Computed values

1. Pd2PtCu4 (0001) surface (R-3m, #166): PET-MAD, on structures that it relaxed and DFT didn't (remark: on (0001), next to Pd) ΔE‡(H2* dissociation, MLIP//MLIP) 0.08 eV, MLIP transition-state energy for H2 dissociation on MLIP-relaxed structures -0.01 eV, MLIP energy of adjacent coadsorbed H2 fragments (MLIP-relaxed structures) -0.60 eV
2. Ni6GaGe2Sb (Pmc21), (010) surface: PET-MAD, on structures that it relaxed and DFT didn't (remark: on (010), next to Ni) ΔE‡(H2* dissociation, MLIP//MLIP) 0.17 eV, MLIP transition-state energy for H2 dissociation on MLIP-relaxed structures -0.04 eV, MLIP energy of adjacent coadsorbed H2 fragments (MLIP-relaxed structures) -0.96 eV